| formula | symmetry | system | theory | remark | result |
|---|---|---|---|---|---|
| iron lead fluoride (FePbF₆) | Fm-3m, no. 225 | - | PBEsol+SOC | - | D(E) averaged from about 0.2 eV below to about 0.2 eV above E_F 0.177 states/eV per atom; highest spin moment of any atom 3.760 μB; largest absolute orbital contribution to an atom's magnetic moment 0.017 μB |
| PbCdAu₂S₂Se₂ | Fmm2, no. 42 | - | DFT (r2SCAN) | - | D(E) averaged from about 0.2 eV below to about 0.2 eV above E_F 0.352 states/eV per atom |
| hafnium zirconium nitride (HfZr₃N₄) | Pmmm, no. 47 | - | DFT (r2SCAN) | - | D(E) averaged from about 0.2 eV below to about 0.2 eV above E_F 0.306 states/eV per atom |
| Sc-Cu-Zn compound Sc₂Cu₃Zn | P-3m1, no. 164 | on the lattice of Sc2Ir3Zn | hybrid DFT (HSE06) | - | D(E) averaged from about 0.2 eV below to about 0.2 eV above E_F 0.504 states/eV per atom |
| lanthanum copper telluride (LaCuTe) | P-6m2, no. 187 | - | DFT (PBEsol) | - | D(E) averaged from about 0.2 eV below to about 0.2 eV above E_F 0.236 states/eV per atom; polarization-averaged intraband plasma energy 1.743 eV; Drude plasma frequency for light polarized in the basal plane 1.811 eV; Drude plasma energy ħω_p along the c axis 1.596 eV; orientation-averaged ρλ product 73.66 10⁻¹⁶ Ω m²; ρλ figure of merit for basal-plane transport 74.86 10⁻¹⁶ Ω m² |
| Nb2VRh | P4/mmm | - | revTPSS | - | D(E) averaged from about 0.2 eV below to about 0.2 eV above E_F 0.898 states/eV per atom; mean Fermi velocity ⟨v_F⟩ 2.952 10⁵ m/s |
| L12 TiIr3 | Pm-3m | +1% biaxial strain in the (001) plane | DFT (LDA) | - | D(E) averaged from about 0.2 eV below to about 0.2 eV above E_F 0.652 states/eV per atom; mean Fermi velocity ⟨v_F⟩ 5.068 10⁵ m/s; strain energy 4.062 meV atom⁻¹; mean biaxial stress (tension positive) 4.664 GPa |
| TaNb4 | I4/mmm | - | rev-vdW-DF2 | - | D(E) averaged from about 0.2 eV below to about 0.2 eV above E_F 1.479 states/eV per atom |
| Mn-Fe-Sn compound MnFeSn₂ | Fm-3m, no. 225 | - | MS1 | - | D(E) averaged from about 0.2 eV below to about 0.2 eV above E_F 0.664 states/eV per atom; mean Fermi velocity ⟨v_F⟩ 5.992 10⁵ m/s; DOS spin polarization near E_F -41.73 %; highest spin moment of any atom 3.896 μB |
| Ti-Cu-Zn-Al compound TiCuZnAl | Pmmm, no. 47 | - | vdW-DF-C09 | - | D(E) averaged from about 0.2 eV below to about 0.2 eV above E_F 0.697 states/eV per atom; mean Fermi velocity ⟨v_F⟩ 3.604 10⁵ m/s |
| Cu3Ti-type SnCu₃ | - | - | BEEF-vdW | - | D(E) averaged from about 0.2 eV below to about 0.2 eV above E_F 0.274 states/eV per atom |
| TaHfVN3 | P-6 | - | hybrid DFT (HSE06) | - | D(E) averaged from about 0.2 eV below to about 0.2 eV above E_F 0.224 states/eV per atom |
| TiCu2Al | Fm-3m | -1% biaxial strain in the (110) plane | r²SCAN-L | - | D(E) averaged from about 0.2 eV below to about 0.2 eV above E_F 0.420 states/eV per atom; mean Fermi velocity ⟨v_F⟩ 4.991 10⁵ m/s; strain energy 3.141 meV atom⁻¹; mean biaxial stress (tension positive) -3.018 GPa |
| V-Rh compound VRh | P2/m, no. 10 | - | HISS | - | D(E) averaged from about 0.2 eV below to about 0.2 eV above E_F 0.256 states/eV per atom; Voigt–Reuss–Hill shear modulus 119.4 GPa; E_Hill 312.3 GPa; ν (Hill average) 0.308; aggregate compressional wave velocity V_P 6.652 km/s; polycrystalline shear wave velocity 3.504 km/s |
| Ag5Li | Pmmm | on the lattice of Ag5Cu | hybrid DFT (HSE06) | - | D(E) averaged from about 0.2 eV below to about 0.2 eV above E_F 0.221 states/eV per atom |
| Ba-Au compound Ba₂Au | Amm2, no. 38 | - | hybrid DFT (HSE06) | - | D(E) averaged from about 0.2 eV below to about 0.2 eV above E_F 0.720 states/eV per atom; mean Fermi velocity ⟨v_F⟩ 4.198 10⁵ m/s |
| Y-Hf-Ga compound Y₂HfGa₅ | I4mm, no. 107 | - | hybrid DFT (HSE06) | - | D(E) averaged from about 0.2 eV below to about 0.2 eV above E_F 0.329 states/eV per atom |
| Au-Cu-Sn compound Au₄CuSn | Cmmm, no. 65 | - | DFT (LDA) | - | D(E) averaged from about 0.2 eV below to about 0.2 eV above E_F 0.307 states/eV per atom |
| strontium iron gold oxide (Sr₂FeAuO₆) | R-3, no. 148 | - | rev-vdW-DF2 | not the ground state | D(E) averaged from about 0.2 eV below to about 0.2 eV above E_F 0.258 states/eV per atom; DOS spin polarization near E_F -23.03 %; highest spin moment of any atom 2.656 μB |
| Ag-Zn-In compound AgZnIn₂ | Amm2, no. 38 | - | HSEsol | doubtful: the k-mesh, or the interpolation on it, may be too coarse | D(E) averaged from about 0.2 eV below to about 0.2 eV above E_F 0.298 states/eV per atom; mean Fermi velocity ⟨v_F⟩ 12.36 10⁵ m/s |
| Ti₂Zr₂GeSi | P4mm, no. 99 | - | DFT (r2SCAN) | - | D(E) averaged from about 0.2 eV below to about 0.2 eV above E_F 0.827 states/eV per atom |
| titanium telluride (TiTe₂) | P6₃mc, no. 186 | +3% biaxial strain in the (0001) plane | v2-sregTM | - | D(E) averaged from about 0.2 eV below to about 0.2 eV above E_F 0.496 states/eV per atom |
| EuGe2-type BaSi₂ | - | -0.75% biaxial strain in the (10-10) plane | hybrid DFT (HSE06) | - | D(E) averaged from about 0.2 eV below to about 0.2 eV above E_F 0.211 states/eV per atom; mean Fermi velocity ⟨v_F⟩ 6.105 10⁵ m/s; strain energy 1.068 meV atom⁻¹; mean biaxial stress (tension positive) -0.882 GPa |
| Ga₂InBAs₄ | R3m, no. 160 | -2.4% biaxial strain in the (0001) plane, other dimensions held | DFT (r2SCAN) | - | D(E) averaged from about 0.2 eV below to about 0.2 eV above E_F 0.028 states/eV per atom; strain energy 14.27 meV atom⁻¹; mean biaxial stress (tension positive) -4.591 GPa |
| barium cadmium silver germanide (BaCdAgGe₂) | I-4m2, no. 119 | - | HISS+SOC | - | D(E) averaged from about 0.2 eV below to about 0.2 eV above E_F 0.209 states/eV per atom |
| hafnium silicide (Hf₅Si) | R32, no. 155 | on the lattice of Ti5Si | rev-vdW-DF2 | - | D(E) averaged from about 0.2 eV below to about 0.2 eV above E_F 0.659 states/eV per atom |
| Sr-Mg-La compound SrMg₂La | P4/mmm, no. 123 | - | vdW-DF3-opt2 | - | D(E) averaged from about 0.2 eV below to about 0.2 eV above E_F 0.954 states/eV per atom; Voigt–Reuss–Hill shear modulus 17.37 GPa; E_Hill 42.99 GPa; C11 38.55 GPa; C12 25.54 GPa; C13 18.61 GPa |
| Ca-Zr-Ir compound CaZrIr₂ | P4/mmm, no. 123 | -4.5% biaxial strain in the (001) plane, other dimensions held | hybrid DFT (HSE06) | - | D(E) averaged from about 0.2 eV below to about 0.2 eV above E_F 0.252 states/eV per atom; strain energy 85.07 meV atom⁻¹; mean biaxial stress (tension positive) -17.83 GPa |
| Ta-Ag-Ni compound TaAgNi₂ | I4/mmm, no. 139 | - | DFT (r2SCAN) | - | D(E) averaged from about 0.2 eV below to about 0.2 eV above E_F 0.829 states/eV per atom; mean Fermi velocity ⟨v_F⟩ 2.617 10⁵ m/s |
| Ta-Pt compound Ta₇Pt | I4/mmm, no. 139 | - | hybrid DFT (HSE06) | - | D(E) averaged from about 0.2 eV below to about 0.2 eV above E_F 0.580 states/eV per atom; Voigt–Reuss–Hill shear modulus 84.96 GPa; E_Hill 226.1 GPa; C11 328.1 GPa; C12 164.3 GPa; C13 178.5 GPa |
| Mn-Co-Al compound MnCo₂Al | Fm-3m, no. 225 | +2.4% biaxial strain in the (111) plane, other dimensions held | AM05 | - | D(E) averaged from about 0.2 eV below to about 0.2 eV above E_F 0.618 states/eV per atom; mean Fermi velocity ⟨v_F⟩ 1.549 10⁵ m/s; DOS spin polarization near E_F 68.25 %; highest spin moment of any atom 2.681 μB; strain energy 19.27 meV atom⁻¹; mean biaxial stress (tension positive) 11.28 GPa |
| cubic Pt₃Zr | - | - | DFT (PBEsol) | - | D(E) averaged from about 0.2 eV below to about 0.2 eV above E_F 0.162 states/eV per atom; mean Fermi velocity ⟨v_F⟩ 3.804 10⁵ m/s |